{"formula": "orthorhombic LaBr3 (lanthanum bromide)", "sg": "Cmcm", "case": "constrained to the NdBr3 lattice", "xc": "HSE06+D3(BJ)", "calculated min. direct gap [eV]": 3.850, "observed": "unstrained LaBr3 (P63/m): band gap 5.3 eV"}
{"formula": "TiSiO4", "sg": "I41/a", "case": "+1.5% uniaxial strain along [110]", "xc": "QSGW", "calculated min. direct gap [eV]": 5.197}
{"formula": "rhombohedral MgO (magnesium oxide)", "sg": "R3m", "xc": "HSE06", "calculated min. direct gap [eV]": 5.248, "observed": "MgO (Fm-3m): band gap 7.6 eV"}
{"formula": "MgTe", "sg": "P42/mnm", "case": "-0.5% uniaxial strain along [100]", "xc": "r2SCAN", "calculated min. direct gap [eV]": 3.081, "observed": "unstrained MgTe (zincblende, F-43m): band gap 3.4 eV (direct, low temperature)"}